Calculated properties

* PbGe5 (P3m1): HSE06 electronic DOS in a window of about ±0.2 eV centered on the Fermi energy 0.064 states/eV per atom
* I8BrCl3 (P1), under biaxial strain of -2.25% in the (100) plane: rVV10 theoretical direct gap Eg,dir 1.169 eV
* K2TlGaSe6 (Cm): HISS theoretical direct gap Eg,dir 1.060 eV
* Au3SnBiSb (Cmcm): r2SCAN electronic DOS in a window of about ±0.4 eV centered on the Fermi energy 0.439 states/eV per atom, highest Gamma-point phonon wavenumber of the calculated cell 134.5 cm⁻¹
* Nb3Se2Te4 (P3m1), at 4 GPa: BEEF-vdW volume per atom 25 Å^3/atom
* YTlSSe (P-6m2), -3.6% strain along the [0001] axis, no transverse cell relaxation: r2SCAN theoretical direct gap Eg,dir 2.493 eV
* V2Sn (I4/mmm): WC theoretical energy gap 0.0 eV
* Ca2AlF8 (C2/m), +4.5% shear strain between [100] and [010]: MVS electronic DOS in a window of about ±0.4 eV centered on the Fermi energy 1.076 states/eV per atom